Calculations on A15 V3Co with DFT-PBEsol yield a theoretical density of 7.27 g/cm³ and a Fermi-level density of states of 0.60 per eV per atom. Calculations on Rb2PaWO6 [I4/mmm, tetragonal] with r2SCAN+U yield a theoretical density of 7.63 g/cm³ and an E_hull (compound itself excluded from the hull) of 52 meV atom⁻¹. Calculations on Sr2LaSiCl3 [P4/mmm] with DFT-r2SCAN yield a theoretical density of 3.33 g/cm³, an E_hull (compound itself excluded from the hull) of 112 meV atom⁻¹, an E_coh of 4.26 eV atom⁻¹ and a Fermi-level density of states of 0.04 per eV per atom. Calculations on Cs2YbCl4 [I4/mmm, tetragonal] with r2SCAN+rVV10 yield a theoretical density of 3.97 g/cm³, an E_hull (compound itself excluded from the hull) of 6 meV atom⁻¹ and an E_coh of 3.82 eV atom⁻¹.